Calculated properties

Crystal & System & Functional & Result \\
\hline
the reactant complex of the gas-phase protolysis BBr2OH + H2O → BBr(OH)2 + HBr & singlet & ωB97X-D3(BJ) & H–Br separation for the bond created by the reaction 2.80 angstrom; MBO(H–Br) for the bond formed during the reaction 0.03 \\
SiBr$_{2}$F$_{2}$ + HF → SiBrF$_{3}$ + HBr protolysis transition state in the gas phase & on the singlet potential energy surface & ωB97X-D3(BJ) & forming H–Br bond length 1.80 angstrom; Mayer bond order of the incipient H···Br bond 0.37 \\
Sc(CH$_{3}$O)Br$_{2}$···CH$_{3}$OH precursor complex on the gas-phase protolysis pathway to Sc(CH$_{3}$O)$_{2}$Br + HBr & 2S+1 = 1 & ωB97X-D3(BJ) & H–Br separation for the bond created by the reaction 2.97 angstrom; MBO(H–Br) for the bond formed during the reaction 0.00 \\
Sc(OH)Br$_{2}$···H$_{2}$O precursor complex on the gas-phase protolysis pathway to Sc(OH)$_{2}$Br + HBr & 2S+1 = 1 & ωB97X-D3(BJ) & H–Br separation for the bond created by the reaction 3.02 angstrom; MBO(H–Br) for the bond formed during the reaction 0.00 \\
the transition state of the gas-phase protolysis TaBr5 + H2O2 → Ta(OOH)Br4 + HBr & singlet path & ωB97X-D3(BJ) & forming H–Br bond length 1.55 angstrom; Mayer bond order of the incipient H···Br bond 0.71 \\